DFT results

revPBE run on tetragonal ordered ZnSe0.5S0.5 (space group No. 115) finished: energy of mixing from ZnS and ZnSe in the F-43m structure = 10.31 meV/atom
PET-OMat-S (machine-learned potential) run on cubic ordered ZnSe0.75S0.25 (space group No. 215) finished: energy of mixing from ZnS and ZnSe in the F-43m structure = 7.220 meV/atom